DFT results

crystal & space group & case & theory & remark & anisotropic component (A∥ − A$_{iso}$)/2 of the ⁹¹Zr hyperfine tensor [MHz] \\
\hline
monoclinic ZrO2 & P21/c & Os on Zr's site, charge -3, spin 1/2, about C1 symmetry, nucleus: Zr with 7 O at 2.10 to 2.25 Å, 2.9 Å from the atom with the most spin & DD-PBE0 on HSE06 geometries & hardly checked against measurements for such a metal; this charge is never the stable one; the isotropic part lacks core polarization & 1.26 \\
β-gallium sesquioxide & - & $\mathrm{Zn_{Ga}}$-$\mathrm{Zr_{Ga}}$ associate, charge +1, spin 1/2, on the Ga site with 4 O at a mean 1.84 Å and the Ga site with 6 O at a mean 2.00 Å, about C1 symmetry, nucleus: Zr with 6 O at 1.97 to 2.21 Å, part of the defect, 4.67 Å from the atom with the most spin & PBEsol on HSE06 geometries & the isotropic part lacks core polarization & -0.20 \\
hafnium zirconate & No. 7 & $\mathrm{Ta_{Hf}}$-$\mathrm{V_{O}}$ associate, polar orthorhombic phase, Hf and Zr in alternate (001) planes, charge 0, spin 1/2, on the O site with 2 Hf and 2 Zr at a mean 2.19 Å, about C1 symmetry, nucleus: Zr with 6 O at 2.07 to 2.21 Å, 3.32 Å from the atom with the most spin & HSE & hardly checked against measurements for such a metal; the isotropic part lacks core polarization & -1.44 \\
wurtzite AlN & P63mc & Zr on Al's site next to a vacancy of Al, charge -1, spin 1/2, about C1 symmetry, nucleus: Zr with 5 N at 1.93 to 2.52 Å, part of the defect, 4.27 Å from the atom with the most spin & PBEsol on HSE06 geometries & the isotropic part lacks core polarization & -0.12 \\
zircon (ZrSiO$_4$) & - & $\mathrm{La_{Zr}}$-$\mathrm{N_{O}}$ associate, charge +1, spin 1/2, about C1 symmetry, nucleus: Zr with 7 O at 2.04 to 2.50 Å and 1 N at 2.26 Å, 2.26 Å from the atom with the most spin & r2SCAN on HSE06 geometries & a lower, rearranged state exists; the isotropic part lacks core polarization; in a test radical the isotropic part was over 25% off the all-electron value & -2.38 \\
α-Al2O3 & R-3c & La on Al's site next to Zr on Al's site, charge -1, spin 1, about C1 symmetry, nucleus: Zr with 6 O at 2.08 to 2.24 Å, part of the defect and with the most spin & DD-PBE0 on HSE06 geometries & hardly checked against measurements for such a metal; the orbital term is left out, and may be large; the isotropic part lacks core polarization & -12.2 \\